Compound, System, Method, Remark, Shortest W-Al distance [Å], Shortest W-Cu distance [Å], "Expansion normal to the boundary, relative to the clean one [Å]"
W substituting for Al at the (101)[010] symmetric tilt grain boundary in θ-CuAl2, 1.08 solute atoms per nm², DFT (r2SCAN), a lower structure of the clean boundary exists, 2.62, 2.78, -0.01